We ran rSCAN on NbP (P-6m2) and found that its volume is 15.9 Å³ per atom.